DFT results

Crystal & Symmetry & Method & Remark & Result & expt. \\
\hline
La₂MnPd₉ & No. 123 & r²SCAN & the magnetic order is undecided & largest atom-resolved magnetic moment 4.28 μB; magnetization 0.00 T; Fermi-level spin polarization magnitude 0.00 %; min(E_non-FM) − E_FM -4 meV per magnetic atom & - \\
YMg₂Cr₃S₈ & No. 166 & r²SCAN & - & largest atom-resolved magnetic moment 2.80 μB; magnetization 0.00 T; min(E_non-FM) − E_FM -2 meV per magnetic atom & - \\
Sr₆In₂N & No. 225 & r²SCAN & - & largest atom-resolved magnetic moment 0.31 μB; magnetization 0.09 T; Fermi-level spin polarization magnitude 31 % & - \\
TiPtZn₂ & No. 225 & r²SCAN & - & largest atom-resolved magnetic moment 0.60 μB; magnetization 0.00 T; Fermi-level spin polarization magnitude 0.00 %; min(E_non-FM) − E_FM -11 meV per magnetic atom & - \\
Ni₇Ge & No. 225 & r²SCAN & - & largest atom-resolved magnetic moment 0.88 μB; magnetization 0.51 T; Fermi-level spin polarization magnitude 68 %; min(E_non-FM) − E_FM 33 meV per magnetic atom & - \\
NiCoV4O12 & C2 & r2SCAN+U & the magnetic order is undecided & largest atom-resolved magnetic moment 2.59 μB; magnetization 0.24 T; min(E_non-FM) − E_FM 0.0 meV per magnetic atom & - \\
Ag₂GaCrO₄ & No. 10 & r2SCAN+U & - & largest atom-resolved magnetic moment 2.45 μB; magnetization 0.00 T; min(E_non-FM) − E_FM -4 meV per magnetic atom & - \\
Th6Mn23-type Y₆Fe₂₃ & - & r²SCAN & - & largest atom-resolved magnetic moment 2.87 μB; magnetization 1.43 T; Fermi-level spin polarization magnitude 8 %; min(E_non-FM) − E_FM 259 meV per magnetic atom & saturation moment per atom 1.3 μB \\